Q: What does DFT (PBEsol) give for a neutral vacant Sc site (Va_Sc) in cubic Cu5Sc (F-43m) (supercell of 48 atoms, under copper-rich conditions) (remark: doubtful)?
A: The ΔEf is 2.57 eV.

Q: What does HISS give for the orthorhombic Bi2Ti(010) surface (Fddd) (film 7.6 angstroms in thickness)?
A: The work function Φ is 4.27 eV.

Task: estimate the r2SCAN+SOC result for a neutral vacant Sn site (Va_Sn) in tetragonal SnAg2La5 (I4/mcm) (32-atom supercell, elemental reference states) (remark: doubtful: it includes the strain energy of another functional's geometry).
Answer: ΔEf 3.16 eV

Task: estimate the SevenNet-0 (machine-learned potential) result for monoclinic ordered Ga0.5Al0.5P (Cm).
Answer: cell volume per atom 20.9 Å³ per atom

Q: What does optB88-vdW give for a neutral vacant Nb site (Va_Nb) in hexagonal Zn3CuNb2 (P6_3/mmc) (supercell size: 36 atoms)?
A: The density of states within about 0.4 eV of the Fermi energy is 0.716 states/eV per atom.

Q: What does PET-OMAD-S (machine-learned potential) give for trigonal Zn2BeSeTe2 (P3m1) (remark: without LO-TO splitting)?
A: The maximum zone-center phonon frequency (no LO-TO splitting) is 508 cm^-1.

Q: What does DFT (PBEsol) give for a C dopant on an O site (C_O) (next to 4 Ca) in pyrochlore calcium pyrotantalate (site fraction 1/28) (remark: doubtful)?
A: The calculated maximum gap around the Fermi energy is 0.726 eV.

Q: What does HSE06 hybrid DFT give for the rhombohedral Au2SbTe(11-20) surface (R-3m) (film 4.0 angstroms in thickness) (remark: doubtful: it includes the strain energy of another functional's geometry)?
A: The specific surface energy is 0.51 J/m².

Task: estimate the DFT (PBEsol) result for a Te dopant on a Br site (Te_Br) (next to 3 Pb) in a sheet of Pb2CaBr6 (site fraction 1/18).
Answer: total spin moment ms of the cell 1 μB and maximum local spin moment 0.419 μB

Task: estimate the HISS result for tetragonal Sn8Co4Rh4SrBa3 (I4mm).
Answer: density of states within about 0.4 eV of the Fermi energy 0.487 states/eV per atom

Q: What does HSE06 hybrid DFT give for orthorhombic AgLuBaS3 (Cmcm)?
A: The calculated Eg is 2.44 eV.

Task: estimate the HSE06 hybrid DFT result for a Pb dopant on a Mg site (Pb_Mg) (4-fold site) in β′-Mg9Si5 (site fraction 1/18).
Answer: density of states within about 0.4 eV of the Fermi energy 0.106 states/eV per atom

Task: estimate the MACE-MPA-0 (machine-learned potential) result for tetragonal NbCoGe2 (P4/nmm).
Answer: bulk elastic modulus 171 GPa

Q: What does DFT (PBEsol) give for the (100) surface of YFe4Si2 (P42/mnm) (3.5 Å film)?
A: The calculated Eg is 0.00 eV.

Task: estimate the r2SCAN meta-GGA result for a Pb dopant on a Bi site (Pb_Bi) (site 1 of 2) in rhombohedral BiMgO3 (R3) (with 7.14% lead).
Answer: unit-cell edge length a 5.538 Å, cell parameter along the c axis 14.22 Å, ⟨d⟩ from the doped site to its 6 NNs 2.383 Å and relative change in mean atomic volume -0.124 %

Task: estimate the HISS result for a Ru dopant on a Co site (Ru_Co) in cubic CoMoTiHf (F-43m) (site fraction 1/8).
Answer: density of states within about 0.4 eV of the Fermi energy 0.467 states/eV per atom